bulk ZnO (P63mc) in which rhenium occupies 2.78% of the zinc positions (impurity density 1.2×10²¹ cm⁻³), q = 0 dopants in a periodic supercell, undoped-host r2SCAN lattice parameters, 1 site symmetry, scalar-relativistic | TASK on r2SCAN geometries (remark: not checked against measurements; another form is close in energy, and other methods may prefer it) | calculated Ē(third-lowest majority-spin in-gap impurity band) − E$_{VBM}$ 1.26 eV | calculated bottom of the third-lowest majority-spin impurity band in the gap (above the valence band edge) 1.18 eV | calculated top of the third-lowest majority-spin impurity band in the gap (above the valence band edge) 1.33 eV | band filling of the third-lowest majority-spin defect band in the gap 100 % | share on Re of the third-lowest majority-spin impurity band in the gap 60 % | share on Re's neighbors of the third-lowest majority-spin impurity band in the gap 25 %